Calculated properties

compound & system & theory & remark & stable charge with the Fermi level at the VBM of monoclinic ZrO2 [e] & stable charge with the Fermi level at the CBM of monoclinic ZrO2 [e] \\
\hline
O vacancy near the interface of monoclinic-phase ZrO₂(001) on an amorphous SiO₂ layer & at a depth of 0.6 Å in amorphous SiO₂ from interface 1, with 1 Si and 1 Zr nearest neighbors & HISS & one site in one model; shallow levels aren't counted & 2 & -1 \\